We ran r2SCAN on ZrHfIr6 (P4/mmm) and found that its density is 19.19 g/cm³, its mean nearest-neighbour distance is 2.785 Å, its cell parameter a is 5.585 Å, its cell length c is 3.948 Å and its mean distance between the hafnium site and the 12 closest atoms is 2.788 Å.
We ran r2SCAN on ScAlO3 (P21/m) (-3% biaxial strain in the (100) plane) and found that its maximum first-shell O–neighbour separation r_max is 2.155 Å and its out-of-plane strain ε_⊥ for the (100) orientation is 3.057 %.
We ran PBEsol on BiLaO₂Br₂ (#99) and found that its lowest q = 0 optical phonon frequency ν_opt (minus sign if imaginary) is 55.89 cm⁻¹, its ⟨ε_∞⟩ is 6.063, its average lattice thermal conductivity at 300 K is 2.489 W/m·K, its basal-plane (⊥ c) lattice thermal conductivity at T = 300 K is 3.386 W/m·K, its lattice thermal conductivity κ_L along c at 300 K is 0.694 W/m·K and its average κ_L at 300 K (isotopically pure) is 2.499 W/m·K.
We ran HSE06 on Zn₃Cu₂ (#164) and found that its calculated energy band gap is 0.00 eV.
When Ni₅V (#216) is calculated with HSE06, the DOS within ~0.2 eV of E_F is 0.500 states/eV per atom, the G_H is 103.8 GPa, the Young's modulus (Voigt–Reuss–Hill average) is 269.9 GPa, the single-crystal elastic constant C11 is 344.9 GPa, the single-crystal elastic constant C12 is 164.4 GPa and the single-crystal elastic constant C44 is 114.0 GPa.
We ran HSE06 on Cu₅Rh (#65) (remark: without LO-TO splitting) and found that its highest-frequency Γ mode without LO–TO splitting is 240 cm⁻¹.
We ran HSE12 on Nb₃Ta₄ (#191) and found that its DOS within ~0.4 eV of E_F is 0.608 states/eV per atom.
When TiCu₂F₆ (#162) is calculated with LDA+U, the average volume per atom is 11.3 Å3/atom.
When AlMg₂NaTe₄ (#121) is calculated with r2SCAN+D4, the average volume per atom is 33.5 Å3/atom.
We ran OFR2 on BaRbBO₃ (#12) and found that its heat of formation is -2.46 eV per atom.
We ran HISS+SOC on InCu₂LaO₄ (#164) and found that its bulk modulus K is 124 GPa.
When Zn₂HgMg₂Se₅ (#119) (pressure: 1.5 GPa) is calculated with HSE06, the calculated energy band gap is 1.99 eV.
We ran PBEsol on ZnKSH (#166) and found that its Θ_D (elastic) is 341.5 K.
We ran LDA on SnMgP₂O₈ (#12) (remark: doubtful: it includes the strain energy of another functional's geometry) and found that its heat of formation is -2.61 eV per atom.
When PdCoP (#129) is calculated with MACE-MPA-0 (machine-learned potential), the heat of formation is -0.60 eV per atom.
When SrCaY2Au4Zn4 (C2/m) (-2.4% biaxial strain in the (001) plane) is calculated with HSE06, the average volume per atom is 22.2 Å3/atom.